Crystal  Case  Method  Remark  Result
the reaction star-C4* → CCC* + C* on Al/Ni-terminated NiAl(110)  star-C4: three bare carbon atoms around a fourth  rev-vdW-DF2  this method missed its lab check  activation barrier from the adsorbed reactant 0.76 eV
planar-constrained hexagonal h-GaN with 25% of the cations replaced by Sc  εxx = εyy = 0% referred to the wurtzite phase's (0001) plane, one SQS realization, Ga₃₆Sc₁₂N₄₈  DFT (PBEsol)  not checked against measurements  energy relative to the wurtzite film 362.9 meV per formula unit
gas-phase reaction HfCp2Cl2 + Si(O)(OSiH3)2 → Hf(OSi(OSiH3)2(cyclo[CHCHCHCHCH]))CpCl2  second reactant: a molecular model of a silanone, which is an Si=O; surface modeled: silica  ωB97X-D3(BJ)  -  reaction entropy at 298 K and 1 bar -181.2 J/(mol K); zero-point contribution to the reaction enthalpy 0.4 kJ/mol
bare (0001)-oriented ruthenium surface  surface Ru atom (bonded to H and 9 Ru, and to C of the adsorbate; 0.1 Å above the adsorbate-free surface's top heavy atom; one of 3 alike) beside reacted Ru(EtCp)2 (split into C14H16Ru (on Ru) and 2 × H (on Ru)), surface coverage 0.99 nm⁻²  r2SCAN ΔSCF on r2SCAN+rVV10 geometries  its lab check passed, but had no case like this; other products may be lower  core-level Ru 3d5/2 binding energy (from the Fermi level, calibrated to one measured line) 279.81 eV; core-level Ru 3d5/2 binding-energy shift (relative to the substrate's own line) -0.18 eV; initial-state part of the Ru 3d5/2 shift (relative to the substrate's own line) -0.17 eV; final-state (screening) part of the Ru 3d5/2 shift (relative to the substrate's own line) -0.01 eV
the reaction Ir(acac)3* + O* → Ir(CH3C(O)CC(CH3)O)(acac)2* + OH* on Ir(111)  acac: acetylacetonate  r2SCAN+rVV10//rev-vdW-DF2  this method puts whole depositions too far uphill  reaction energy (each species adsorbed separately) -0.84 eV
gas-phase dissociative ionization e⁻ + Si(OH)(OtBu) → Si(OtBu) + OH⁺ + 2 e⁻  -  r2SCAN-D4//ωB97X-D3(BJ)  not checked against measurements  thermochemical threshold energy at 0 K 18.13 eV
gaseous Ge(SMe)4  name: tetrakis(methanethiolato)germane  binary-encounter-Bethe (BEB) theory on Hartree-Fock orbitals with an ωB97M-V threshold  not checked against measurements  total electron-impact ionization cross section at 70 eV 29.0 Å²; total electron-impact ionization cross section at 100 eV 27.5 Å²; total electron-impact ionization cross section at 200 eV 20.9 Å²; total electron-impact ionization cross section at 500 eV 11.8 Å²; total electron-impact ionization cross section at 1000 eV 7.07 Å²
gaseous GeH(OMe)2⁺  singlet, cation of: hydridodimethoxogermanium  ωB97X-D3(BJ)  -  Hirshfeld charge on the Ge atom 0.86 e; Hirshfeld charge on the lone H on the central Ge 0.07 e; Hirshfeld charge on each methoxo ligand 0.04 e
amorphous indium gallium zinc oxide with an atomic ratio of In:Ga:Zn = 2:1:1  Ga atom (neighbours O at 1.78, 1.79 and 1.82 Å; H at 1.71 Å; nearest metal In at 3.14 Å; 1.71 Å from the defect) at an O vacancy holding one H (charge +1; as H on metal; the missing O was bonded to 3 In and 1 Ga; nearest metals In at 2.0 Å, Ga at 2.0 Å, In at 2.7 Å, In at 3.3 Å and Ga at 3.6 Å)  HSE06 on r2SCAN geometries  such values missed their lab check; a learned potential made the glass  quadrupole coupling C_Q of ⁷¹Ga 22.7 MHz; field-gradient asymmetry η 0.29
3C-SiC  V_C–V_Si, 3C polytype, charge 0, spin 1, about C3v symmetry, nucleus: C with 4 Si at 1.88 to 1.91 Å, 2.98 Å from the atom with the most spin, mean of 3 alike  r2SCAN on HSE06 geometries  in a test radical the isotropic part was over 25% off the all-electron value  isotropic ¹³C hyperfine coupling a 6.15 MHz; axial ¹³C hyperfine coupling b (A∥ = a + 2b) 1.47 MHz
β-Si₃N₄  Si_N–Hᵢ, charge -1, spin 1/2, on the N site with 3 Si at a mean 1.74 Å, about C1 symmetry, nucleus: Si with 4 N at 1.71 to 1.74 Å, 4.75 Å from the atom with the most spin  HSE06 hybrid DFT  this charge is never the stable one  net spin on the atom (in its Voronoi cell) 0.008 electrons; net s spin on the atom (in its PAW sphere) 0.002 electrons; net p spin on the atom (in its PAW sphere) 0.003 electrons; net d spin on the atom (in its PAW sphere) 0.001 electrons
interstitial H in amorphous InGaZnO4  mean over 7 sites with 1 Ga + 2 Zn around the hydroxyl's O, Fermi level at the conduction band minimum, against ½H2  HSE06 hybrid DFT  a learned potential made the glass; not checked against measurements  formation energy (charge +1) -0.81 eV
cleavage of the Si–O bond in Si(CH₃)₃-OSiH₃, a molecular model of low-k organosilicate glass, by aqueous NH₃  1 M etchant, 3 more waters treated explicitly, associative channel  LC-ωPBE-D3(BJ)/SMD//B3LYP-D4  this method missed its lab check  Gibbs energy barrier at 25 °C (largest rise from the reactants or any minimum reached first) 111.4 kJ/mol; log10 of the Eyring rate per bond in s⁻¹ (25 °C, 1 mol/L of etchant) -6.7
amorphous In-Ga-Zn oxide (In:Ga:Zn = 2:1:2)  O atom (bonded to 1 Ga and 3 Zn; 2.88 Å from the defect) at an O vacancy holding one H (charge -1; as H on metal; the missing O was bonded to 1 In, 1 Ga and 2 Zn; nearest metals Ga at 1.5 Å, In at 1.9 Å, Zn at 2.2 Å, In at 3.0 Å and In at 3.6 Å)  HSE06 on r2SCAN geometries  such values missed their lab check; a learned potential made the glass; metals trap two of the electrons, and in HSE06 such forms are almost never as stable as charge +1  quadrupole coupling C_Q of ¹⁷O -2.91 MHz
P-doped amorphous SiO2 (PSG) with eight Si atoms for every P atom (simulation cell Si₃₂P₄O₇₄)  reaction Si-O + HBr → Si-Br + H-O of one molecule with one Si-O bond, one site chosen for a low-lying TS, d(Si–O) = 1.63 Å, ∠Si–O–Si = 126°, 4 O on the attacked Si, 2 Si on the leaving O  r2SCAN+rVV10  this method missed its lab check on reaction energies; the glass is a bond-switching model; the attacked bond doesn't fully break  free energy of reaction (each gas at 1 bar, 25 °C) 0.88 eV; free energy of reaction (each gas at 1 bar, 400 °C) 1.45 eV; free energy of reaction (each gas at 1 bar, 900 °C) 2.16 eV
an adlayer of SiCl on Ni/Si-terminated NiSi(010) (axes b < a < c)  1.16 nm² cell  r2SCAN+rVV10//rev-vdW-DF2  not checked against measurements  mean formation energy per adsorbate (0.9 per nm², against SiH4(g), HCl(g) and H2(g)) -1.92 eV; mean formation energy per adsorbate (6.9 per nm², against SiH4(g), HCl(g) and H2(g)) -2.03 eV; mean formation energy per adsorbate (7.8 per nm², against SiH4(g), HCl(g) and H2(g)) -1.83 eV; mean formation energy per adsorbate (8.7 per nm², against SiH4(g), HCl(g) and H2(g)) -1.64 eV